Relaxed structures from a DFT study of Mg on Al's site next to interstitial H in Al2O3 (C2/m); on the Al site with 6 O at a mean 1.93 Å

They can include metastable forms, forms that only their symmetry keeps from distorting, and reference structures, such as a clean host or a free molecule. Many lattices were held, and may come from another functional. Learned potentials proposed many of the starting structures, and made any amorphous part.

A supercell with the defect (75 Al, 1 H, 1 Mg and 114 O atoms, charge -1, net moment 1 μB), relaxed in HSE06:
191
Lattice="1.3533 11.64 -5.4554 -10.4556 5.82 -5.4297 3.1978 7.275 10.8979" pbc="T T T"
Al -8.444 14.579 -9.274
Al -8.411 17.524 -9.264
O -8.065 11.659 -7.582
O -8.051 14.555 -7.565
O -8.088 17.438 -7.527
Al -5.216 13.095 -7.05
Al -5.216 16.003 -7.061
O -4.265 11.649 -6.778
O -4.275 14.55 -6.771
Al -8.338 10.183 -6.437
Al -8.353 13.094 -6.431
Al -2.433 14.55 -6.445
Al -8.364 15.997 -6.418
O -6.521 10.305 -5.864
O -0.611 11.638 -5.83
O -6.51 13.127 -5.811
O -6.508 16.013 -5.809
O -6.511 18.915 -5.799
O -8.575 8.75 -5.177
O -2.578 10.198 -5.091
O -8.517 11.677 -5.08
O -2.597 13.102 -5.084
O -8.505 14.564 -5.067
O -2.582 16.008 -5.078
Al -6.643 5.788 -4.488
Mg -6.634 8.757 -4.464
Al -0.747 10.201 -4.46
Al -0.784 13.099 -4.454
Al -6.658 14.556 -4.453
Al -6.672 11.639 -4.444
Al -6.667 17.46 -4.441
Al -6.67 20.372 -4.441
O -4.706 8.73 -4.073
O 1.09 10.223 -4.125
O -4.808 11.641 -4.113
O 1.008 13.093 -4.149
O -4.812 14.559 -4.122
O -4.819 17.464 -4.113
Al -3.849 7.269 -3.815
Al -3.85 10.194 -3.816
Al -3.887 13.099 -3.83
Al -3.876 16.01 -3.834
H -8.383 7.284 -3.411
O -6.957 4.343 -3.315
O -1.072 8.739 -3.326
O -7.041 10.307 -3.253
O -1.101 11.64 -3.317
O -6.962 13.124 -3.314
O -1.095 14.557 -3.314
O -6.967 16.009 -3.309
O -6.969 18.915 -3.304
O -6.976 21.821 -3.305
O -6.975 7.141 -3.239
O -3.474 4.361 -2.124
O -3.463 7.259 -2.099
O -3.461 10.202 -2.099
O -3.482 13.103 -2.122
O -3.483 16.011 -2.125
O -3.484 18.918 -2.118
Al -0.667 5.826 -1.618
Al -0.683 8.735 -1.615
Al -6.577 10.206 -1.598
Al -0.678 11.642 -1.615
Al -6.568 13.094 -1.609
Al -0.669 14.556 -1.615
Al -6.569 16.002 -1.603
Al -0.668 17.466 -1.611
Al -6.568 18.91 -1.6
Al -6.578 21.819 -1.6
Al -6.539 7.259 -1.545
O 0.263 4.376 -1.354
O -5.613 5.8 -1.28
O 0.254 7.288 -1.328
O -5.635 8.739 -1.314
O 0.245 10.185 -1.311
O -5.624 11.652 -1.287
O 0.251 13.096 -1.313
O -5.631 14.551 -1.313
O 0.254 16.013 -1.307
O -5.632 17.457 -1.315
O -5.638 20.366 -1.315
Al -3.776 5.808 -0.973
Al -3.789 8.734 -0.988
Al -3.791 11.649 -0.979
Al 2.093 13.097 -0.991
Al -3.79 14.555 -0.99
Al -3.791 17.461 -0.986
Al -3.798 20.373 -0.98
O -1.962 2.916 -0.369
O -1.948 5.817 -0.355
O -1.962 8.73 -0.353
O -1.96 11.647 -0.352
O -7.863 13.094 -0.358
O -1.96 14.554 -0.363
O -1.961 17.466 -0.365
O -7.867 10.186 -0.339
O -3.945 7.276 0.387
O -3.947 10.184 0.388
O 1.954 11.642 0.383
O -3.945 13.1 0.379
O 1.953 14.546 0.381
O -3.945 16.008 0.368
O -3.951 18.916 0.375
O -3.951 21.814 0.376
Al -2.09 4.356 1.005
Al -2.107 7.272 1.005
Al -2.115 10.184 1.005
Al -8.02 11.636 1.01
Al -2.112 13.096 1.002
Al -2.111 16.004 1.002
Al -2.112 18.912 1.001
O -0.257 4.334 1.336
O -0.269 7.263 1.331
O -6.177 8.727 1.336
O -0.274 10.18 1.333
O -6.182 11.635 1.333
O -0.272 13.092 1.331
O -6.177 14.553 1.319
O -0.271 16.003 1.326
O -6.176 17.466 1.32
O -0.266 18.914 1.321
O -6.178 20.391 1.324
Al 0.703 2.848 1.601
Al 0.672 5.795 1.613
Al -5.236 7.278 1.632
Al 0.663 8.72 1.611
Al -5.244 10.185 1.627
Al 0.661 11.636 1.619
Al -5.249 13.094 1.614
Al 0.66 14.548 1.62
Al -5.241 16.01 1.61
Al 0.662 17.457 1.613
Al -5.252 18.929 1.616
O -2.416 5.818 2.138
O -2.42 8.728 2.142
O -2.419 11.639 2.14
O -2.409 14.548 2.132
O -2.408 17.461 2.129
O -2.415 20.363 2.137
O 1.039 5.831 3.329
O 1.065 8.732 3.319
O -4.845 10.18 3.333
O 1.072 11.638 3.322
O -4.857 13.081 3.312
O 1.066 14.554 3.323
O -4.811 16.006 3.297
O 1.065 17.453 3.316
O 1.077 20.37 3.316
O 1.018 2.931 3.352
Al -2.021 8.734 3.848
Al -2.011 11.64 3.844
Al -2.022 14.54 3.846
Al -2.023 17.475 3.844
O -1.089 7.282 4.139
O -1.078 10.184 4.131
O -6.999 11.63 4.137
O -1.068 13.089 4.125
O -6.988 14.541 4.118
O -1.098 16.006 4.136
Al 0.747 4.375 4.459
Al 0.756 7.278 4.453
Al 0.763 10.185 4.455
Al -5.156 11.643 4.464
Al 0.765 13.097 4.457
Al -5.134 14.56 4.456
Al 0.747 16.008 4.465
Al 0.763 18.912 4.451
O -3.32 14.439 5.045
O -3.312 8.727 5.094
O 2.595 10.182 5.074
O -3.301 11.608 5.085
O 2.599 13.089 5.074
O 2.593 16.005 5.079
O 0.601 5.821 5.824
O 0.608 8.729 5.817
O 0.611 11.634 5.819
O -5.302 13.042 5.8
O 0.622 14.535 5.812
Al 2.44 8.729 6.442
Al 2.44 11.641 6.444
Al 2.442 14.559 6.435
Al -3.464 10.173 6.453
O -1.615 10.178 6.777
O -1.604 13.092 6.782
Al -0.682 8.726 7.068
Al -0.681 11.634 7.069
O 2.129 7.271 7.572
O 2.134 10.184 7.577
O 2.131 13.104 7.57
Al 2.531 7.271 9.284
Al 2.542 10.185 9.291
